DFT results

reaction Ru(PhEt)(chd)* → Ru(cyclo[C(CH2CH2)CHCHCHCHCH])(chd)* + H* on Ru(10-15) precovered with 1.2 PhEt per nm², 1.69 nm² cell, PhEt: ethylbenzene, chd: 1,3-cyclohexadiene / RPBE//rev-vdW-DF2 / transition-state level on the energy profile, with the gas-phase reactant as zero -0.36 eV / ΔETS relative to the clean surface (gas-phase reference for both) 1.44 eV
α-cristobalite SiO2(101) with 4.9 Cl per nm², etch step (*O)2SiCl2 + HCl(g) → (*O)SiCl3 + *OH (HCl breaking the Si-O back bond; once the site has reacted with 1 HCl), 1.63 nm² cell / r2SCAN+rVV10 / outward dipole moment of the cell with the products adsorbed, relative to the unreacted surface 0.18 e Å
amorphous indium gallium oxide with an atomic In:Ga ratio of 2:1, In atom (bonded to 5 O; to 6 O without the defect; 2.47 Å from the defect) at an O vacancy (charge +2; the missing O was bonded to 4 In; nearest metals In at 2.3 Å, In at 2.3 Å, In at 2.5 Å, In at 2.7 Å and Ga at 3.8 Å) / LAK on r2SCAN geometries (remark: such values missed their lab check, which had only other elements; a learned potential made the glass) / ¹¹⁵In NMR quadrupolar coupling parameter C_Q 221 MHz
dissociation of SiCl4* into SiCl3* and Cl* on the Si-terminated (112) surface of tetragonal WSi2 precovered with 4.8 Cl atoms/nm², 1.24 nm² cell / r2SCAN+rVV10//rev-vdW-DF2 (remark: the same calculation in rev-vdW-DF2 missed its lab check on clean surfaces' barriers; the surface itself rearranges; the layer rearranges into a higher form than its reference, and a lower one may exist; the barrier may be too high, as the path starts above the reactants' lowest state) / Ea of the reverse step, with the products adsorbed apart as the reference 2.03 eV
a-InGaZnO (In:Ga:Zn = 2:3:1), O atom (bonded to 4 Ga; 2.27 Å from the defect) at an O vacancy (charge +2; the missing O was bonded to 1 In and 2 Ga; nearest metals Ga at 2.3 Å, Ga at 2.4 Å, In at 2.6 Å, Zn at 2.8 Å and Ga at 3.1 Å) / HSE06 on r2SCAN geometries (remark: such values missed their lab check; a learned potential made the glass; includes a lasting rearrangement of the glass) / oxygen-17 quadrupolar coupling C_Q 3.96 MHz
H-decorated V_N near the interface between Al2O3 and GaN(0001), 6.2 Å into the GaN from interface 2, the N face, (000-1), of GaN against Al2O3 / r2SCAN (remark: one site in one model; a metastable level in HSE06; the same calculation in HSE06 missed its lab check) / E(+1/0) − EV, with EV of GaN 1.40 eV
one C guest atom on a free-standing graphene sheet with a one-ring, six-atom pore whose 6 pore-edge carbons each hold one H / RPBE-D3(0) on r2SCAN+rVV10 geometries (remark: r2SCAN+rVV10 missed the one such barrier measured; a lower site may be missing; only between two bound sites, not for getting free; leaving the opening costs more; changing places with one of the sheet's atoms may be far easier; partly strain, at r2SCAN+rVV10's lattice constant) / energy barrier from its landing spot through the sheet to the opposite side 1.86 eV
interstitial O near the interfaces of HfO2 on an interfacial SiO2 layer on Si(001), 0.1 Å into the amorphous SiO2 from interface 2, the first interface of SiO2 with HfO2, bonded to 1 Hf + 1 O + 1 Si at charge 0, bonded to 1 Hf + 1 Si at charge -2 / HSE06 (remark: one site in one model) / net spin magnetic moment in charge state 0 0.00 Bohr magnetons / nearest-neighbour distance of the O atom (O–O), q = 0 1.428 angstrom / intrinsic atomic orbital (IAO) partial charge of O in charge state 0 -0.45 e